Calculated properties

formula, case, theory, remark, log10(kf/s⁻¹) with zero-point energy correction at 125 °C, log10(kf/s⁻¹) with zero-point energy correction at 400 °C
"As dangling bond with one As, one Ga and one In back-bond near the Al2O3/As-terminated In0.5Ga0.5As(001) interface", "1.4 Å into the In0.5Ga0.5As from interface 2, the lower As-terminated (001) face of In0.5Ga0.5As against Al2O3, total charge 0, reaction: As• + NH3 → As-NH2 + H", RPBE + transition-state theory with a kT/h prefactor, "one path at one site in one model; the bonds that change differ from those named; the released atom ends up bonded, not free; not checked against measurements", 3.8, 7.8